Fe2BC3 [Fmm2], constrained to the Ru2BC3 lattice by PBEsol -> mean distance to the nearest neighbour 1.756 Å, mean distance from the Fe site to its 4 nearest neighbours 2.267 Å
TaWCo3Ni3 [Amm2] by r²SCAN -> volume 11.6 Å³/atom
HfZr4Se5Te5 [P3m1], [1-100] axis strained uniaxially by -1.5% by HSE06 -> density of states within about 0.4 eV of the Fermi level 0.157 states/eV per atom
Li2TaBiO6 [R3] by HSE06 -> calculated band gap 3.00 eV
tantalum disulphide [Pa-3] by OFR2 -> density of states within about 0.4 eV of the Fermi level 0.873 states/eV per atom
AuRh7 [Fm-3m] by GFN1-xTB (tight binding) -> volume 14.7 Å³/atom
W2SSe2Te [P3m1], +1.6% biaxial strain parallel to (0001), zero out-of-plane strain by evGW0@r2SCAN -> calculated band gap 0.89 eV
B4N2PAs [Pmm2] by SG4 (remark: doubtful: it includes the strain energy of another functional's geometry) -> energy of formation -0.03 eV/atom